Relaxed structures from a DFT study of Ga on As's site near the interface of Al2O3 on As-terminated GaAs(001)

They can include metastable forms and reference structures, such as a clean host or a free molecule. Learned potentials proposed many of the starting structures, and made any amorphous part.

A periodic cell (Al56As55Ga49H4O78, charge +2), relaxed in r2SCAN:
242
Lattice="11.3358 0 0 0 11.3358 0 -0.0883 -0.3394 31.3893" pbc="T T T"
As 10.126 4.007 0.206
As 3.598 3.531 0.268
As 1.15 6.563 0.286
As 7.508 7.337 0.335
As 0.853 0.401 0.38
H 11.294 5.267 0.39
As 10.3 10.024 0.565
As 4.82 10.161 0.731
As 6.524 0.585 0.925
Ga 8.49 5.405 1.548
Ga 11.269 2.477 1.708
Ga 2.692 5.279 1.692
Ga 5.329 2.671 1.753
Ga 0.026 8.062 1.805
Ga 5.857 8.207 1.889
Ga 2.736 11.024 1.9
Ga 8.538 10.932 2.079
As 7.04 3.96 3.015
As 4.208 6.759 3.048
As 1.351 3.863 3.216
As 9.844 6.719 3.192
As 4.105 1.167 3.305
As 9.887 1.181 3.282
As 1.419 9.485 3.256
As 7.113 9.551 3.472
Ga 5.633 5.363 4.494
Ga 8.402 2.598 4.599
Ga 11.267 5.291 4.595
Ga 2.844 8.069 4.621
Ga 11.317 10.987 4.617
Ga 2.734 2.542 4.745
Ga 5.582 11.053 4.695
Ga 8.527 8.087 4.754
As 7.033 1.152 6.042
As 4.256 3.972 6.012
As 1.384 6.689 6.018
As 4.173 9.563 6.038
As 1.359 1.038 6.085
As 9.847 3.934 6.056
As 7.017 6.698 6.055
As 9.925 9.583 6.071
Ga -0.013 8.124 7.445
Ga 5.612 8.169 7.444
Ga 8.466 11.033 7.435
Ga 11.266 2.466 7.455
Ga 5.629 2.566 7.505
Ga 2.826 5.329 7.461
Ga 8.453 5.334 7.489
Ga 2.771 10.946 7.536
Ga 4.213 1.08 8.765
As 7.013 9.629 8.847
As 9.865 1.077 8.894
As 1.414 3.86 8.852
As 7.063 3.942 8.891
As 4.211 6.767 8.882
As 9.883 6.755 8.852
As 1.347 9.511 8.878
Ga 8.454 2.507 10.299
Ga 11.293 5.316 10.302
Ga 5.646 5.366 10.282
Ga 2.785 8.155 10.31
Ga 8.465 8.171 10.308
Ga 11.278 10.945 10.271
Ga 2.79 2.517 10.426
Ga 5.671 11.015 10.417
As 1.37 1.006 11.686
As 9.835 3.95 11.708
As 4.248 3.97 11.717
As 1.379 6.707 11.712
As 7.066 6.752 11.723
As 4.2 9.6 11.707
As 9.854 9.57 11.73
As 7.096 1.103 11.771
Ga 11.236 2.465 13.025
Ga 5.684 2.583 13.134
Ga 11.247 8.085 13.115
Ga 5.684 8.215 13.1
Ga 2.783 5.332 13.187
Ga 8.44 5.344 13.244
Ga 2.816 11.003 13.173
Ga 8.495 10.97 13.235
As 1.355 3.768 14.43
As 9.947 1.091 14.547
As 4.244 1.2 14.481
As 4.279 6.823 14.509
As 1.364 9.485 14.465
As 7.022 9.555 14.619
As 7.033 3.911 14.687
As 9.895 6.735 14.661
Ga 11.218 5.041 15.902
Ga 2.82 8.189 15.936
Ga 0.109 10.971 15.912
Ga 5.649 11.154 15.906
Ga 2.788 2.5 15.999
Ga 5.486 5.324 16.037
Ga 8.523 2.441 16.082
Ga 8.531 8.229 16.135
As 1.903 6.074 17.003
As 9.572 10.15 17.142
As 3.701 10.209 17.152
As 1.845 0.616 17.393
As 3.687 4.356 17.435
As 7.027 1.045 17.531
As 10.133 3.582 17.486
As 7.051 6.69 17.498
H 5.933 2.135 17.688
H 1.409 6.308 18.413
Al 8.703 5.203 18.577
Al 10.039 9.841 19.416
Al 4.249 10.253 19.505
O 9.746 6.105 19.669
Al 6.4 7.388 19.724
O 10.905 8.326 19.941
O 5.073 8.722 20.012
O 5.322 0.279 20.089
O 8.194 4.326 20.131
O 8.407 10.125 20.113
O 2.243 7.486 20.219
O 2.578 10.305 20.166
Al 7.269 0.114 20.311
O 2.733 1.975 20.251
Al 1.484 0.561 20.41
O 5.481 3.238 20.407
O 5.137 6.246 20.442
Al 1.197 9.065 20.384
O 0.065 10.648 20.407
O 8.258 1.59 20.553
Al 4.448 1.785 20.569
O 0.265 1.953 20.597
O 0.362 4.622 20.602
Al 3.948 7.539 20.7
Al 7.249 3.061 20.799
O 2.849 4.676 20.792
Al 1.554 5.904 20.769
O 7.755 7.734 20.784
Al 1.541 3.259 20.92
Al 9.896 4.748 20.904
Al 9.603 7.413 20.898
Al 4.598 4.687 21.122
Al 9.99 1.651 21.275
Al 7.88 9.221 21.862
O 9.7 3.262 22.053
O 9.746 6.049 22.149
O 9.617 8.893 22.14
O 7.21 10.904 22.122
O 1.074 9.047 22.161
O 1.782 0.605 22.276
O 4.404 1.689 22.339
O 3.774 7.703 22.435
Al 10.944 10.114 22.378
O 10.149 0.396 22.492
O 1.332 6.362 22.49
O 7.014 2.901 22.578
O 4.851 4.514 22.842
O 1.491 3.433 22.868
Al 3.414 0.378 23.018
Al 2.08 7.904 23.01
O 4.152 10.23 22.951
O 6.692 8.507 23.163
Al 4.949 8.794 23.261
Al 5.453 2.604 23.432
Al 8.574 3.053 23.402
Al 1.355 1.791 23.552
Al 1.323 5.048 23.672
Al 7.514 0.216 23.75
Al 9.539 5.93 23.866
O 8.64 1.542 24.226
O 11.214 10.326 24.185
O 6.014 0.93 24.359
O 8.503 4.504 24.354
Al 10.051 0.402 24.51
O 2.746 1.126 24.494
O 8.761 7.377 24.456
O -0.029 1.799 24.59
Al 4.61 5.05 24.572
O 11.105 5.358 24.618
O 2.768 5.595 24.57
O 8.662 10.406 24.559
O 2.07 8.47 24.671
Al 6.746 7.654 24.815
O 4.981 3.319 24.945
O 4.936 8.227 24.936
O 6.288 5.922 25.014
Al 9.124 8.878 25.333
Al 0.788 9.51 25.392
Al 7.504 4.88 25.815
Al 3.498 8.988 25.802
Al 5.617 0.357 25.989
O 4.252 10.586 25.954
Al 2.858 0.531 26.176
O 7.581 8.499 26.268
O 10.735 8.74 26.287
Al -0.005 1.978 26.357
Al 10.827 5.123 26.427
Al 2.737 6.031 26.35
O 1.908 10.34 26.403
O 10.309 0.523 26.503
O 4.146 5.028 26.484
O 8.995 5.591 26.611
Al 4.741 3.38 26.715
O 4.469 1.512 26.836
O 1.706 1.856 26.825
O 6.996 0.051 26.923
O 1.133 5.619 26.938
O 10.64 3.468 26.951
O 6.575 3.833 26.967
O 3.173 7.671 26.967
Al 7.722 8.381 27.991
Al 11.123 8.684 28.098
Al 10.33 0.322 28.269
O 3.761 3.141 28.427
Al 8.84 5.623 28.387
O 7.442 6.714 28.517
Al 6.946 0.12 28.636
Al 1.749 2.36 28.561
O 9.416 8.601 28.621
Al 4.454 1.386 28.736
Al 6.834 3.553 28.726
O 10.555 5.502 28.671
O 1.041 7.611 28.683
O 0.192 10.344 28.669
O 11.18 1.784 28.759
Al 2.964 7.698 28.76
Al 10.564 3.545 28.935
O 8.529 3.965 28.911
Al 1.054 5.735 28.857
O 5.147 -0.25 28.991
O 6.251 1.919 29
O 8.804 0.026 29.126
O 2.667 0.885 29.076
O 1.073 3.898 29.113
O 2.91 5.889 29.082
O 7.118 9.523 29.224
O 4.85 7.779 29.295
O 5.681 4.839 29.408
O 2.945 9.422 29.372
Al 1.755 10.739 29.539
Al 3.913 4.483 29.626
Al 6.107 6.555 29.745
Al 4.759 9.538 29.727
Al 8.809 9.73 29.944
H 6.813 0.407 30.857

A periodic cell (Al56As55Ga49H4O78, charge +3, net moment 1 μB), relaxed in r2SCAN:
242
Lattice="11.3358 0 0 0 11.3358 0 -0.0883 -0.3394 31.3893" pbc="T T T"
As 10.123 4.006 0.197
As 3.588 3.531 0.274
As 1.182 6.602 0.28
As 7.5 7.341 0.338
As 0.843 0.404 0.382
H 11.241 5.177 0.374
As 10.294 10.026 0.57
As 4.812 10.164 0.735
As 6.517 0.586 0.926
Ga 8.481 5.411 1.549
Ga 11.267 2.474 1.717
Ga 2.694 5.287 1.698
Ga 5.324 2.672 1.751
Ga 0.027 8.072 1.81
Ga 5.852 8.211 1.892
Ga 2.73 11.03 1.897
Ga 8.53 10.934 2.077
As 7.032 3.965 3.01
As 4.21 6.761 3.052
As 1.35 3.866 3.21
As 9.844 6.722 3.181
As 4.101 1.171 3.304
As 9.877 1.182 3.28
As 1.416 9.495 3.255
As 7.107 9.556 3.474
Ga 5.635 5.369 4.489
Ga 8.386 2.601 4.592
Ga 11.264 5.294 4.583
Ga 2.844 8.084 4.616
Ga 11.312 10.992 4.608
Ga 2.731 2.548 4.737
Ga 8.528 8.09 4.743
Ga 5.575 11.059 4.69
As 9.839 3.938 6.041
As 4.25 3.981 6.006
As 1.38 6.698 6.003
As 7.018 6.704 6.048
As 4.171 9.574 6.044
As 1.349 1.046 6.073
As 7.017 1.155 6.051
As 9.924 9.584 6.061
Ga 11.247 2.466 7.43
Ga 2.829 5.355 7.438
Ga -0.012 8.125 7.43
Ga 5.614 8.175 7.432
Ga 8.466 11.03 7.418
Ga 5.636 2.611 7.509
Ga 8.456 5.339 7.473
Ga 2.735 10.95 7.53
Ga 4.268 1.024 8.727
As 1.391 3.889 8.807
As 9.89 6.749 8.842
As 7.039 9.61 8.833
As 9.863 1.076 8.879
As 7.079 3.955 8.899
As 4.215 6.776 8.873
As 1.345 9.502 8.879
Ga 11.274 10.946 10.245
Ga 8.462 2.498 10.287
Ga 11.292 5.317 10.293
Ga 5.654 5.383 10.265
Ga 2.798 8.158 10.305
Ga 8.474 8.165 10.287
Ga 2.712 2.614 10.415
Ga 5.698 11.013 10.375
As 1.396 0.995 11.648
As 9.849 3.926 11.702
As 4.266 3.967 11.693
As 1.388 6.706 11.702
As 7.084 6.749 11.715
As 4.24 9.593 11.692
As 9.865 9.565 11.712
As 7.109 1.093 11.763
Ga 11.27 2.453 13.014
Ga 5.696 2.572 13.11
Ga 11.255 8.09 13.09
Ga 5.696 8.201 13.09
Ga 2.863 11.01 13.129
Ga 2.792 5.329 13.167
Ga 8.443 5.319 13.21
Ga 8.505 10.96 13.2
As 1.361 3.777 14.422
As 1.401 9.493 14.413
As 9.93 1.087 14.534
As 4.246 1.214 14.466
As 4.289 6.819 14.499
As 9.899 6.716 14.62
As 7.02 9.582 14.614
As 7.031 3.912 14.669
Ga 0.202 11.065 15.812
Ga 5.635 -0.161 15.9
Ga 11.221 5.046 15.895
Ga 2.833 8.199 15.917
Ga 2.797 2.521 15.984
Ga 5.475 5.314 16.026
Ga 8.438 8.132 16.044
Ga 8.532 2.47 16.059
As 1.902 6.093 16.989
As 9.975 9.722 17.082
As 3.709 10.215 17.154
As 1.865 0.634 17.384
As 3.675 4.371 17.436
As 7.093 1.005 17.489
As 10.14 3.585 17.479
As 7.036 6.666 17.509
H 6.077 2.123 17.744
H 1.414 6.342 18.397
Al 8.71 5.196 18.584
Al 10.051 9.855 19.463
Al 4.255 10.262 19.515
O 9.74 6.113 19.674
Al 6.39 7.401 19.734
O 10.908 8.332 19.95
O 5.066 8.726 20.013
O 8.417 10.16 20.029
O 5.343 0.291 20.082
O 8.197 4.325 20.131
O 2.238 7.487 20.224
O 2.582 10.316 20.168
Al 7.276 0.107 20.34
O 2.734 1.974 20.256
Al 1.489 0.568 20.443
O 5.48 3.245 20.409
Al 1.206 9.069 20.395
O 0.077 10.658 20.396
O 5.135 6.253 20.451
O 8.249 1.594 20.557
Al 4.451 1.789 20.58
O 0.264 1.957 20.606
O 0.358 4.627 20.606
Al 3.942 7.544 20.712
Al 7.247 3.067 20.811
O 2.847 4.679 20.798
Al 1.551 5.906 20.785
O 7.749 7.759 20.786
Al 1.539 3.264 20.934
Al 9.893 4.755 20.919
Al 9.6 7.418 20.904
Al 4.596 4.692 21.135
Al 9.989 1.659 21.288
Al 7.862 9.185 21.928
O 9.694 3.268 22.061
O 9.611 8.907 22.127
O 7.232 10.88 22.122
O 9.733 6.059 22.156
O 1.069 9.052 22.169
O 1.782 0.606 22.292
O 4.403 1.692 22.345
O 3.761 7.704 22.446
Al 10.943 10.117 22.407
O 10.151 0.394 22.492
O 1.32 6.364 22.501
O 7.012 2.9 22.585
O 1.486 3.436 22.876
O 4.849 4.516 22.851
O 4.168 10.237 22.919
Al 3.419 0.379 23.033
Al 2.068 7.902 23.028
O 6.672 8.493 23.186
Al 4.929 8.793 23.282
Al 5.45 2.608 23.441
Al 8.57 3.055 23.415
Al 1.355 1.794 23.571
Al 1.313 5.05 23.689
Al 7.515 0.212 23.76
Al 9.528 5.934 23.88
O 8.64 1.538 24.228
O 11.212 10.328 24.201
O 6.011 0.925 24.357
O 8.491 4.507 24.36
Al 10.048 0.402 24.537
O 2.748 1.126 24.503
O 8.754 7.387 24.459
O -0.032 1.798 24.603
Al 4.6 5.048 24.585
O 11.094 5.361 24.626
O 2.761 5.602 24.577
O 8.658 10.396 24.561
O 2.059 8.476 24.683
Al 6.724 7.652 24.845
O 4.971 3.315 24.952
O 6.277 5.921 25.027
O 4.918 8.229 24.954
Al 9.112 8.875 25.357
Al 0.779 9.51 25.415
Al 7.494 4.878 25.827
Al 3.481 8.995 25.827
O 4.248 10.59 25.945
Al 5.613 0.358 25.994
Al 2.857 0.534 26.188
O 7.568 8.496 26.283
O 10.725 8.74 26.303
Al -0.012 1.977 26.376
Al 10.817 5.126 26.441
Al 2.73 6.031 26.364
O 1.912 10.335 26.417
O 10.302 0.515 26.504
O 4.138 5.025 26.489
O 8.982 5.596 26.614
Al 4.731 3.377 26.724
O 4.464 1.509 26.842
O 1.703 1.857 26.829
O 6.994 0.05 26.924
O 1.126 5.617 26.944
O 10.625 3.469 26.951
O 6.564 3.827 26.972
O 3.162 7.67 26.981
Al 7.709 8.376 28.009
Al 11.111 8.676 28.117
Al 10.319 0.314 28.273
O 3.751 3.137 28.433
Al 8.829 5.621 28.392
O 7.429 6.708 28.526
Al 6.938 0.119 28.639
Al 1.748 2.361 28.566
O 9.402 8.597 28.633
Al 4.447 1.382 28.745
O 11.171 1.78 28.744
Al 6.825 3.549 28.732
O 10.546 5.5 28.665
O 1.032 7.606 28.694
O 0.183 10.339 28.675
Al 2.954 7.694 28.775
Al 10.551 3.54 28.933
O 8.52 3.962 28.91
Al 1.044 5.729 28.864
O 5.139 -0.254 28.988
O 6.243 1.915 29.005
O 8.795 0.022 29.131
O 2.66 0.882 29.08
O 1.06 3.893 29.116
O 2.901 5.882 29.085
O 7.105 9.521 29.235
O 4.84 7.774 29.305
O 5.673 4.833 29.415
O 2.937 9.42 29.38
Al 1.748 10.737 29.544
Al 3.905 4.479 29.633
Al 4.753 9.535 29.732
Al 6.095 6.549 29.755
Al 8.796 9.729 29.957
H 6.802 0.412 30.858

A periodic cell (Al56As55Ga49H4O78, charge +3, net moment 1 μB), relaxed in r2SCAN:
242
Lattice="11.3358 0 0 0 11.3358 0 -0.0883 -0.3394 31.3893" pbc="T T T"
As 10.127 4.008 0.209
As 3.595 3.544 0.282
As 1.18 6.598 0.294
As 0.843 0.4 0.385
H 11.246 5.185 0.383
As 7.492 7.33 0.351
As 10.29 10.025 0.575
As 4.815 10.159 0.737
As 6.517 0.584 0.933
Ga 8.48 5.408 1.56
Ga 11.269 2.47 1.726
Ga 2.698 5.287 1.711
Ga 5.323 2.671 1.753
Ga 0.024 8.074 1.819
Ga 5.851 8.205 1.903
Ga 2.731 11.028 1.897
Ga 8.532 10.935 2.087
As 7.032 3.957 3.023
As 4.212 6.753 3.08
As 1.353 3.863 3.224
As 9.841 6.724 3.192
As 4.099 1.17 3.308
As 9.884 1.179 3.3
As 1.42 9.495 3.263
As 7.103 9.56 3.484
Ga 5.641 5.354 4.512
Ga 8.389 2.602 4.605
Ga 11.263 5.293 4.588
Ga 2.839 8.081 4.629
Ga -0.012 10.989 4.625
Ga 2.736 2.542 4.748
Ga 8.525 8.093 4.747
Ga 5.569 11.063 4.698
As 4.248 3.96 6.046
As 1.379 6.694 6.012
As 1.365 1.05 6.104
As 7.01 1.153 6.071
As 9.842 3.937 6.051
As 7.018 6.704 6.055
As 4.171 9.577 6.059
As 9.924 9.588 6.066
Ga 11.248 2.473 7.449
Ga 11.314 8.121 7.429
Ga 5.609 8.165 7.437
Ga 8.478 11.04 7.427
Ga 8.463 5.349 7.475
Ga 2.822 5.354 7.457
Ga 5.681 2.623 7.555
Ga 2.716 10.904 7.561
Ga 4.202 1.065 8.747
As 1.367 3.913 8.824
As 9.884 6.761 8.845
As 7.057 9.594 8.819
As 9.862 1.086 8.893
As 7.094 3.982 8.925
As 4.209 6.779 8.882
As 1.316 9.491 8.901
Ga 8.477 2.52 10.307
Ga 11.278 5.346 10.305
Ga 5.648 5.398 10.287
Ga 2.788 8.154 10.315
Ga 8.485 8.165 10.307
Ga 11.261 10.954 10.271
Ga 2.69 2.636 10.414
Ga 5.78 10.937 10.401
As 1.39 1.013 11.65
As 4.253 3.973 11.691
As 9.843 3.968 11.712
As 1.38 6.716 11.714
As 7.075 6.77 11.723
As 4.203 9.633 11.676
As 9.857 9.574 11.73
As 7.095 1.119 11.752
Ga 11.251 2.484 13.014
Ga 5.677 2.588 13.124
Ga 11.254 8.099 13.117
Ga 5.699 8.237 13.092
Ga 2.784 5.342 13.183
Ga 8.443 5.361 13.244
Ga 2.834 11.032 13.163
Ga 8.498 10.971 13.23
As 1.365 3.777 14.423
As 1.38 9.505 14.442
As 9.959 1.096 14.525
As 4.246 1.219 14.477
As 4.286 6.842 14.486
As 7.023 9.574 14.617
As 7.033 3.927 14.665
As 9.897 6.752 14.656
Ga 5.656 -0.158 15.9
Ga 11.224 5.06 15.891
Ga 2.831 8.211 15.92
Ga 0.123 10.977 15.903
Ga 2.792 2.516 16
Ga 5.499 5.346 16.025
Ga 8.527 2.456 16.057
Ga 8.537 8.241 16.139
As 1.907 6.101 16.977
As 3.714 10.225 17.144
As 9.59 10.158 17.136
As 1.852 0.629 17.382
As 3.692 4.386 17.418
As 7.032 1.076 17.505
As 10.144 3.586 17.459
As 7.061 6.696 17.491
H 5.943 2.172 17.647
H 1.418 6.354 18.383
Al 8.711 5.196 18.571
Al 10.033 9.845 19.422
Al 4.252 10.25 19.506
O 9.749 6.098 19.663
Al 6.396 7.386 19.724
O 10.898 8.326 19.929
O 5.067 8.715 20.002
O 5.335 0.275 20.086
O 8.202 4.31 20.114
O 8.397 10.122 20.104
O 2.735 1.965 20.247
O 2.237 7.475 20.212
O 2.576 10.3 20.154
Al 7.266 0.103 20.351
Al 1.485 0.554 20.424
O 5.483 3.235 20.404
O 5.136 6.241 20.437
Al 1.193 9.058 20.379
O 0.066 10.645 20.402
O 8.254 1.58 20.556
Al 4.451 1.781 20.571
O 0.266 1.946 20.597
O 0.364 4.615 20.596
Al 3.943 7.533 20.697
Al 7.251 3.055 20.797
O 2.852 4.668 20.787
Al 1.555 5.895 20.775
O 7.754 7.727 20.779
Al 1.543 3.252 20.92
Al 9.898 4.741 20.904
Al 9.603 7.407 20.892
Al 4.6 4.683 21.125
Al 9.991 1.644 21.279
Al 7.877 9.2 21.875
O 9.698 3.256 22.051
O 9.743 6.044 22.143
O 9.617 8.885 22.134
O 7.213 10.888 22.136
O 1.072 9.039 22.155
O 1.787 0.596 22.279
O 4.406 1.684 22.339
O 3.77 7.696 22.432
Al 10.943 10.104 22.384
O 10.15 0.386 22.492
O 1.331 6.355 22.492
O 7.015 2.897 22.576
O 4.851 4.509 22.843
O 1.493 3.426 22.865
O 4.162 10.224 22.935
Al 3.421 0.371 23.022
Al 2.077 7.898 23.011
O 6.688 8.49 23.165
Al 4.946 8.784 23.262
Al 5.454 2.601 23.433
Al 8.573 3.046 23.403
Al 1.359 1.784 23.553
Al 1.323 5.039 23.673
Al 7.515 0.207 23.765
Al 9.536 5.924 23.862
O 8.642 1.535 24.227
O 11.216 10.317 24.187
O 6.012 0.924 24.361
O 8.502 4.498 24.354
Al 10.053 0.393 24.512
O 2.748 1.118 24.495
O 8.761 7.37 24.458
O -0.027 1.792 24.588
Al 4.609 5.043 24.575
O 11.103 5.349 24.612
O 2.767 5.589 24.571
O 8.664 10.396 24.565
O 2.07 8.466 24.672
Al 6.743 7.645 24.821
O 4.979 3.313 24.947
O 4.932 8.219 24.938
O 6.286 5.914 25.019
Al 9.122 8.868 25.341
Al 0.787 9.503 25.397
Al 7.504 4.871 25.817
Al 3.497 8.98 25.806
Al 5.613 0.35 25.991
O 4.249 10.579 25.951
Al 2.856 0.522 26.177
O 7.579 8.487 26.274
O 10.735 8.732 26.293
Al -0.004 1.971 26.354
Al 10.824 5.113 26.416
Al 2.733 6.024 26.35
O 1.906 10.332 26.411
O 10.311 0.517 26.503
O 4.14 5.019 26.489
O 8.995 5.583 26.615
Al 4.739 3.373 26.716
O 4.466 1.504 26.84
O 1.705 1.847 26.829
O 6.992 0.041 26.923
O 1.126 5.615 26.937
O 10.642 3.462 26.951
O 6.573 3.825 26.97
O 3.169 7.663 26.972
Al 7.721 8.372 27.999
Al 11.122 8.676 28.101
Al 10.328 0.318 28.268
O 3.76 3.132 28.435
Al 8.84 5.612 28.39
O 7.446 6.706 28.532
Al 6.944 0.114 28.634
Al 1.746 2.353 28.564
O 9.415 8.596 28.627
Al 4.452 1.377 28.736
Al 6.833 3.543 28.727
O 10.552 5.491 28.687
O 1.038 7.602 28.691
O 0.187 10.337 28.677
O 11.177 1.778 28.764
Al 2.959 7.691 28.764
Al 10.562 3.537 28.929
O 8.529 3.953 28.913
Al 1.049 5.724 28.85
O 5.146 -0.258 28.995
O 6.249 1.909 29.004
O 8.802 0.024 29.128
O 2.665 0.881 29.088
O 1.071 3.891 29.116
O 2.903 5.882 29.09
O 7.118 9.516 29.232
O 4.848 7.771 29.302
O 5.68 4.83 29.414
O 2.941 9.414 29.381
Al 1.753 10.733 29.538
Al 3.911 4.478 29.625
Al 6.103 6.546 29.75
Al 4.756 9.53 29.729
Al 8.811 9.731 29.942
H 6.803 0.408 30.866

A periodic cell (Al56As55Ga49H4O78, charge +4), relaxed in r2SCAN:
242
Lattice="11.3358 0 0 0 11.3358 0 -0.0883 -0.3394 31.3893" pbc="T T T"
As 10.138 4.038 0.241
As 3.589 3.535 0.281
As 1.103 6.52 0.324
As 7.497 7.343 0.346
As 0.846 0.402 0.384
H 11.288 5.253 0.496
As 10.291 10.03 0.573
As 4.816 10.165 0.73
As 6.519 0.587 0.929
Ga 8.46 5.433 1.581
Ga 11.28 2.459 1.73
Ga 2.705 5.262 1.728
Ga 5.321 2.666 1.75
Ga -0.003 8.081 1.829
Ga 5.85 8.216 1.893
Ga 2.736 11.031 1.893
Ga 8.528 10.935 2.084
As 7.028 3.955 3.019
As 4.205 6.765 3.064
As 1.348 3.855 3.238
As 9.833 6.726 3.211
As 4.101 1.169 3.309
As 9.878 1.181 3.296
As 1.425 9.491 3.254
As 7.102 9.56 3.482
Ga 5.631 5.358 4.498
Ga 8.386 2.603 4.604
Ga 11.261 5.293 4.599
Ga 2.84 8.081 4.628
Ga 11.321 10.986 4.614
Ga 5.572 11.063 4.695
Ga 2.738 2.534 4.753
Ga 8.517 8.1 4.76
As 9.836 3.936 6.049
As 4.245 3.974 6.025
As 1.38 6.698 6.01
As 7.008 6.702 6.049
As 1.355 1.044 6.094
As 7.011 1.156 6.063
As 4.169 9.58 6.055
As 9.927 9.589 6.066
Ga 11.24 2.464 7.439
Ga 2.826 5.358 7.449
Ga -0.016 8.123 7.431
Ga 5.606 8.166 7.435
Ga 8.47 11.035 7.419
Ga 5.658 2.627 7.529
Ga 8.455 5.346 7.471
Ga 2.712 10.917 7.551
Ga 4.274 1.018 8.722
As 1.367 3.908 8.804
As 9.883 6.756 8.839
As 7.049 9.595 8.816
As 9.856 1.079 8.883
As 7.084 3.973 8.909
As 4.206 6.779 8.878
As 1.329 9.493 8.9
Ga 8.464 2.506 10.293
Ga 11.276 5.328 10.296
Ga 5.646 5.391 10.271
Ga 2.792 8.151 10.322
Ga 8.474 8.157 10.292
Ga 11.258 10.949 10.254
Ga 2.658 2.656 10.433
Ga 5.734 10.963 10.369
As 1.389 0.999 11.641
As 7.086 1.103 11.739
As 9.84 3.937 11.702
As 4.259 3.968 11.687
As 1.375 6.707 11.705
As 7.074 6.754 11.712
As 4.239 9.608 11.681
As 9.853 9.565 11.71
Ga 11.26 2.459 13.015
Ga 5.683 2.573 13.114
Ga 11.245 8.092 13.097
Ga 5.702 8.203 13.101
Ga 2.862 11.022 13.129
Ga 2.782 5.331 13.171
Ga 8.435 5.327 13.212
Ga 8.488 10.951 13.196
As 1.351 3.781 14.419
As 1.398 9.508 14.39
As 9.909 1.082 14.514
As 4.234 1.224 14.466
As 4.275 6.831 14.489
As 9.881 6.725 14.612
As 7.012 9.593 14.613
As 7.019 3.922 14.66
Ga 0.179 11.039 15.823
Ga 5.627 -0.151 15.899
Ga 11.21 5.059 15.885
Ga 2.817 8.215 15.909
Ga 2.781 2.528 15.99
Ga 8.522 2.469 16.047
Ga 5.474 5.333 16.024
Ga 8.469 8.163 16.075
As 1.883 6.114 16.972
As 10.006 9.704 17.095
As 3.7 10.224 17.144
As 1.849 0.639 17.375
As 3.661 4.393 17.423
As 7.088 1.014 17.477
As 10.136 3.586 17.456
As 7.038 6.678 17.496
H 6.067 2.132 17.726
H 1.398 6.374 18.377
Al 8.708 5.197 18.574
Al 10.044 9.853 19.453
Al 4.254 10.26 19.509
O 9.739 6.108 19.663
Al 6.39 7.398 19.729
O 10.901 8.329 19.961
O 5.064 8.723 20.002
O 8.41 10.147 20.047
O 5.346 0.286 20.075
O 8.2 4.315 20.114
O 2.736 1.969 20.245
O 2.237 7.484 20.213
O 2.58 10.314 20.157
Al 7.273 0.1 20.354
Al 1.488 0.563 20.439
O 5.48 3.241 20.401
O 5.135 6.25 20.441
Al 1.2 9.066 20.386
O 0.073 10.656 20.393
O 8.247 1.586 20.551
Al 4.452 1.786 20.574
O 0.266 1.953 20.599
O 0.359 4.624 20.593
Al 3.941 7.54 20.702
Al 7.248 3.062 20.802
O 2.848 4.677 20.787
Al 1.551 5.905 20.775
O 7.749 7.749 20.781
Al 1.541 3.261 20.92
Al 9.894 4.748 20.906
Al 9.599 7.413 20.898
Al 4.597 4.689 21.126
Al 9.99 1.652 21.281
Al 7.865 9.184 21.915
O 9.694 3.263 22.051
O 9.734 6.051 22.145
O 9.609 8.897 22.136
O 7.226 10.877 22.13
O 1.074 9.054 22.163
O 1.788 0.602 22.285
O 4.407 1.687 22.34
O 3.765 7.701 22.437
Al 10.941 10.108 22.399
O 10.151 0.389 22.49
O 1.323 6.364 22.491
O 7.014 2.9 22.578
O 4.849 4.51 22.844
O 1.491 3.432 22.863
O 4.166 10.23 22.931
Al 3.423 0.376 23.028
Al 2.072 7.903 23.017
O 6.678 8.487 23.181
Al 4.935 8.786 23.275
Al 5.453 2.608 23.434
Al 8.571 3.052 23.406
Al 1.36 1.792 23.556
Al 1.321 5.045 23.669
Al 7.516 0.21 23.763
Al 9.531 5.931 23.865
O 8.642 1.538 24.225
O 11.212 10.322 24.198
O 6.012 0.925 24.356
O 8.5 4.503 24.358
Al 10.051 0.399 24.52
O 2.75 1.126 24.499
O 8.76 7.377 24.462
O -0.027 1.797 24.59
Al 4.609 5.047 24.575
O 11.101 5.355 24.61
O 2.766 5.595 24.564
O 8.661 10.398 24.565
O 2.064 8.468 24.678
Al 6.731 7.649 24.838
O 4.923 8.224 24.95
O 4.988 3.32 24.951
O 6.282 5.918 25.026
Al 9.119 8.873 25.35
Al 0.784 9.505 25.406
Al 7.502 4.875 25.82
Al 3.488 8.992 25.816
Al 5.616 0.358 25.99
O 4.251 10.588 25.952
Al 2.858 0.528 26.18
Al 2.73 6.034 26.338
O 7.576 8.491 26.282
O 10.733 8.736 26.303
Al -0.001 1.976 26.354
Al 10.824 5.121 26.41
O 1.913 10.331 26.415
O 10.31 0.524 26.507
O 4.131 5.023 26.491
O 8.996 5.583 26.62
Al 4.739 3.38 26.719
O 4.468 1.513 26.842
O 1.705 1.848 26.834
O 6.997 0.051 26.921
O 1.126 5.626 26.938
O 10.648 3.469 26.95
O 6.574 3.834 26.979
O 3.164 7.666 26.976
Al 7.72 8.371 28.005
Al 11.121 8.679 28.111
Al 10.327 0.325 28.273
O 3.754 3.136 28.441
Al 8.842 5.612 28.394
O 7.447 6.703 28.535
Al 6.945 0.122 28.632
Al 1.757 2.36 28.566
O 9.413 8.598 28.635
Al 4.455 1.381 28.736
Al 6.836 3.546 28.733
O 10.553 5.494 28.693
O 1.037 7.606 28.71
O 0.188 10.342 28.679
O 11.172 1.787 28.774
Al 1.051 5.73 28.843
Al 2.964 7.695 28.765
Al 10.57 3.546 28.91
O 8.537 3.95 28.928
O 5.149 -0.254 28.99
O 6.25 1.914 29.01
O 8.8 0.027 29.132
O 2.668 0.884 29.09
O 1.074 3.897 29.115
O 2.898 5.893 29.124
O 7.113 9.517 29.236
O 4.851 7.772 29.3
O 5.68 4.83 29.424
O 2.947 9.416 29.384
Al 1.758 10.736 29.532
Al 3.91 4.481 29.632
Al 4.768 9.532 29.723
Al 6.104 6.546 29.75
Al 8.805 9.734 29.944
H 6.804 0.417 30.863
